Computed values

* gaseous SbFCl2: PBE0-D3(BJ) dipole moment 2.89 D, HOMO energy -8.85 eV, calculated HOMO-LUMO gap 6.84 eV, zero-point energy 11.1 kJ/mol, standard entropy at 298 K 336 J/(mol K), harmonic wavenumber of the strongest infrared band 367 cm-1
* gaseous Mo(CO)2(NO), name: dicarbonyl(nitrosyl)molybdenum: ωB97M-V without VV10//ωB97X-D3(BJ) dipole moment 5.20 D
* neutral C atom interacting with a neutral W atom in vacuum, sign convention: + for a positive W end, state: lowest found: scalar-relativistic r2SCAN dipole moment (1.1 Å apart) 2.27 D, dipole moment (1.2 Å apart) 1.23 D, dipole moment (1.3 Å apart) 1.92 D, dipole moment (1.4 Å apart) 2.71 D, dipole moment (1.5 Å apart) 3.35 D
* gaseous HfCl4: ωB97X-D3(BJ) dipole moment 0.00 D
* gaseous BHF2: PBE0-D3(BJ) dipole moment 0.90 D, HOMO energy -10.88 eV, calculated HOMO-LUMO gap 10.40 eV, zero-point energy 47.0 kJ/mol, standard entropy at 298 K 245 J/(mol K), harmonic wavenumber of the strongest infrared band 1438 cm-1
* an isolated pair of neutral Cl and Pd atoms, lowest electronic state found, positive if the Pd end is positive: scalar-relativistic r2SCAN dipole moment (0.25 Å apart) -1.06 D, dipole moment (0.3 Å apart) -0.87 D, dipole moment (0.35 Å apart) -1.25 D, dipole moment (0.4 Å apart) -1.94 D, dipole moment (0.45 Å apart) -1.92 D, dipole moment (0.5 Å apart) -1.55 D
* gaseous ZrF3, name: zirconium trifluoride: ωB97M-V without VV10//ωB97X-D3(BJ) dipole moment 0.01 D
* gaseous HfF2(NH2), name: amidodifluorohafnium: ωB97M-V without VV10//ωB97X-D3(BJ) dipole moment 2.32 D
* gaseous SF: PBE0-D3(BJ) dipole moment 0.71 D, HOMO energy -7.27 eV, calculated HOMO-LUMO gap 2.90 eV, zero-point energy 5.1 kJ/mol, standard entropy at 298 K 225 J/(mol K), harmonic wavenumber of the strongest infrared band 858 cm-1
* gaseous AuCl(NH3), name: amminechlorogold: ωB97M-V without VV10//ωB97X-D3(BJ) dipole moment 8.94 D
* gaseous Mo(CO)2(N2), name: dicarbonyl(dinitrogen)molybdenum: ωB97M-V without VV10//ωB97X-D3(BJ) dipole moment 5.90 D
* gaseous HfCp(OH), name: (cyclopentadienyl)(hydroxo)hafnium: ωB97M-V without VV10//ωB97X-D3(BJ) (remark: spin-contaminated) dipole moment 0.41 D
* neutral Al atom interacting with a neutral Te atom in vacuum, sign convention: + for a positive Te end, state: lowest found: scalar-relativistic r2SCAN dipole moment (1.1 Å apart) 1.21 D, dipole moment (1.2 Å apart) 0.83 D, dipole moment (1.3 Å apart) 0.43 D, dipole moment (1.4 Å apart) 0.02 D, dipole moment (1.5 Å apart) -0.39 D, dipole moment (1.6 Å apart) -0.78 D
* gaseous CH3CH(CH3)NCHCHNH: PBE0-D3(BJ) dipole moment 0.91 D, HOMO energy -7.62 eV, calculated HOMO-LUMO gap 6.01 eV, zero-point energy 387.4 kJ/mol, standard entropy at 298 K 366 J/(mol K)
* gaseous Mo((CH3)3CNH)Cl3: ωB97X-D3(BJ) dipole moment 5.64 D
* gaseous PCl2(OSiMe3), name: dichloro(trimethylsiloxy)phosphine: ωB97M-V without VV10//ωB97X-D3(BJ) dipole moment 2.63 D
* neutral Cs atom interacting with a neutral Tl atom in vacuum, sign convention: + for a positive Tl end, state: lowest found: scalar-relativistic r2SCAN dipole moment (0.9 Å apart) 1.34 D, dipole moment (1 Å apart) -1.56 D, dipole moment (1.1 Å apart) -3.25 D, dipole moment (1.2 Å apart) -4.27 D, dipole moment (1.3 Å apart) -4.96 D, dipole moment (1.4 Å apart) -5.49 D
* gaseous [Sb(OSiMe3)3]2: PBE0-D3(BJ) dipole moment 0.03 D, HOMO energy -7.17 eV, calculated HOMO-LUMO gap 6.67 eV, zero-point energy 1819.3 kJ/mol, standard entropy at 298 K 1288 J/(mol K), harmonic wavenumber of the strongest infrared band 925 cm-1
* gaseous Ru(C4H6)(CO)3, C4H6: butadiene: PBE0-D3(BJ) dipole moment 2.21 D, HOMO energy -6.74 eV, calculated HOMO-LUMO gap 5.92 eV, zero-point energy 300.1 kJ/mol, standard entropy at 298 K 438 J/(mol K), harmonic wavenumber of the strongest infrared band 2103 cm-1
* an isolated pair of neutral V and Ag atoms, lowest electronic state found, positive if the Ag end is positive: scalar-relativistic r2SCAN dipole moment (0.25 Å apart) 0.34 D, dipole moment (0.3 Å apart) 1.20 D, dipole moment (0.35 Å apart) 1.98 D, dipole moment (0.4 Å apart) 1.44 D, dipole moment (0.45 Å apart) -1.97 D, dipole moment (0.5 Å apart) -2.01 D
* gaseous WO2(OMe)2, name: dimethoxodioxotungsten: ωB97M-V without VV10//ωB97X-D3(BJ) dipole moment 3.42 D
* gaseous ScCl2(NH2): PBE0-D3(BJ) dipole moment 2.72 D, HOMO energy -8.08 eV, calculated HOMO-LUMO gap 5.68 eV, zero-point energy 70.8 kJ/mol, standard entropy at 298 K 342 J/(mol K), harmonic wavenumber of the strongest infrared band 505 cm-1
* neutral Ar atom interacting with a neutral La atom in vacuum, sign convention: + for a positive La end, state: lowest found: scalar-relativistic r2SCAN dipole moment (1.2 Å apart) 3.95 D, dipole moment (1.3 Å apart) 1.41 D, dipole moment (1.4 Å apart) -0.84 D, dipole moment (1.5 Å apart) -1.00 D, dipole moment (1.6 Å apart) -0.29 D, dipole moment (1.8 Å apart) -0.01 D
* gaseous AlMeI, name: iodo(methyl)aluminium: ωB97M-V without VV10//ωB97X-D3(BJ) dipole moment 2.05 D